First-principles data

## Ca2ZnSi [P21/m]
r2SCAN results
bulk modulus: 45 GPa